{"formula": "Al2Mn2Y", "sg": "I4/mmm", "xc": "MACE-MPA-0 (machine-learned potential)", "remark": "not the ground state", "E_f [eV atom⁻¹]": -0.2}
{"formula": "ordered Ge0.75Si0.25", "sg": "Pmma", "xc": "MACE-MPA-0 (machine-learned potential)", "E_f [eV atom⁻¹]": 0.0}
{"formula": "Ag3CrSe4", "sg": "P-43m", "xc": "PBEsol", "E_f [eV atom⁻¹]": -0.1}
{"formula": "AgAsSn", "sg": "R-3m", "xc": "r²SCAN+rVV10", "E_f [eV atom⁻¹]": 0.1}